Within G0W0@ωB97X-D3(BJ)//ωB97X-D3(BJ), gaseous AsMe2(OtBu) (name: (tert-butoxy)dimethylarsine) is found to have a binding energy of occupied level 7 (counted from the highest, with levels of like energy grouped) of 13.1 eV, a binding energy of occupied level 8 (counted from the highest, with levels of like energy grouped) of 13.9 eV, a binding energy of occupied level 9 (counted from the highest, with levels of like energy grouped) of 14.3 eV, a binding energy of occupied level 10 (counted from the highest, with levels of like energy grouped) of 14.6 eV, a binding energy of occupied level 11 (counted from the highest, with levels of like energy grouped) of 15.3 eV and a binding energy of occupied level 12 (counted from the highest, with levels of like energy grouped) of 15.7 eV.
gaseous MoCl(OH) (name: chloro(hydroxo)molybdenum) was studied in G0W0@ωB97X-D3(BJ)//ωB97X-D3(BJ) (remark: not checked against measurements), where its binding energy of occupied level 7 (counted from the highest, with levels of like energy grouped) equals 12.0 eV, its binding energy of occupied level 8 (counted from the highest, with levels of like energy grouped) equals 12.2 eV, its binding energy of occupied level 9 (counted from the highest, with levels of like energy grouped) equals 12.6 eV, its binding energy of occupied level 10 (counted from the highest, with levels of like energy grouped) equals 12.8 eV, its binding energy of occupied level 11 (counted from the highest, with levels of like energy grouped) equals 12.9 eV and its binding energy of occupied level 12 (counted from the highest, with levels of like energy grouped) equals 13.4 eV.
Within G0W0@ωB97X-D3(BJ)//ωB97X-D3(BJ), gaseous SiF4(thf) (name: tetrafluoro(tetrahydrofuran)silicon) is found to have a binding energy of occupied level 7 (counted from the highest, with levels of like energy grouped) of 15.0 eV, a binding energy of occupied level 8 (counted from the highest, with levels of like energy grouped) of 15.4 eV, a binding energy of occupied level 9 (counted from the highest, with levels of like energy grouped) of 15.6 eV, a binding energy of occupied level 10 (counted from the highest, with levels of like energy grouped) of 16.4 eV, a binding energy of occupied level 11 (counted from the highest, with levels of like energy grouped) of 16.5 eV and a binding energy of occupied level 12 (counted from the highest, with levels of like energy grouped) of 16.6 eV.
gaseous YMe2 (name: dimethylyttrium) was studied in G0W0@ωB97X-D3(BJ)//ωB97X-D3(BJ) (remark: not checked against measurements), where its binding energy of occupied level 7 (counted from the highest, with levels of like energy grouped) equals 32.7 eV.
gaseous HfOI (name: iodooxohafnium) was studied in G0W0@ωB97X-D3(BJ)//ωB97X-D3(BJ) (remark: not checked against measurements), where its binding energy of occupied level 7 (counted from the highest, with levels of like energy grouped) equals 11.8 eV, its binding energy of occupied level 8 (counted from the highest, with levels of like energy grouped) equals 20.8 eV and its binding energy of occupied level 9 (counted from the highest, with levels of like energy grouped) equals 26.5 eV.
Within G0W0@ωB97X-D3(BJ)//ωB97X-D3(BJ), gaseous NbO(NH2) (name: amidooxoniobium) (remark: not checked against measurements) is found to have a binding energy of occupied level 7 (counted from the highest, with levels of like energy grouped) of 13.6 eV, a binding energy of occupied level 8 (counted from the highest, with levels of like energy grouped) of 16.4 eV, a binding energy of occupied level 9 (counted from the highest, with levels of like energy grouped) of 25.9 eV and a binding energy of occupied level 10 (counted from the highest, with levels of like energy grouped) of 26.6 eV.
gaseous Ti(vinyl)4 (name: tetravinyltitanium) was studied in G0W0@ωB97X-D3(BJ)//ωB97X-D3(BJ) (remark: not checked against measurements), where its binding energy of occupied level 7 (counted from the highest, with levels of like energy grouped) equals 13.9 eV, its binding energy of occupied level 8 (counted from the highest, with levels of like energy grouped) equals 15.1 eV, its binding energy of occupied level 9 (counted from the highest, with levels of like energy grouped) equals 15.6 eV, its binding energy of occupied level 10 (counted from the highest, with levels of like energy grouped) equals 18.4 eV, its binding energy of occupied level 11 (counted from the highest, with levels of like energy grouped) equals 18.6 eV and its binding energy of occupied level 12 (counted from the highest, with levels of like energy grouped) equals 23.7 eV.
gaseous TeF (name: tellurium monofluoride) was studied in G0W0@ωB97X-D3(BJ)//ωB97X-D3(BJ) (remark: not checked against measurements), where its binding energy of occupied level 7 (counted from the highest, with levels of like energy grouped) equals 15.3 eV, its binding energy of occupied level 8 (counted from the highest, with levels of like energy grouped) equals 19.8 eV, its binding energy of occupied level 9 (counted from the highest, with levels of like energy grouped) equals 20.7 eV and its binding energy of occupied level 10 (counted from the highest, with levels of like energy grouped) equals 36.1 eV.